Simulation summary

Crystal & Space group & Case & Functional & Remark & Result \\
\hline
3R-MoSSe & - & - & rev-vdW-DF2 & - & calculated smallest direct gap 1.585 eV \\
zinc silicon nitride & R3m, rhombohedral & - & PET-OMAD-S+D3(BJ) (machine-learned potential) & - & shear modulus (Hill average) 95.66 GPa; Young's modulus (Hill average) 245.9 GPa; elastic constant C11 343.7 GPa; elastic constant C12 117.6 GPa; elastic constant C13 102.6 GPa; elastic constant C33 387.0 GPa \\
HfMo$_2$Cr & P2/m, monoclinic & - & GGA-PBE & doubtful: it includes the strain energy of another functional's geometry & formation energy 0.15 eV per atom \\
GdCo$_2$Si$_2$ & I4/mmm, tetragonal & +2.4% [001] uniaxial strain & GGA-PBE & - & volume 15.0 Å³ per atom \\